HISS gives the (100) facet of tetragonal BaAu₂GaAl (P4/nmm) (6.9-Å-thick slab) (remark: doubtful: it includes the strain energy of another functional's geometry) a specific surface energy of 0.7 J/m².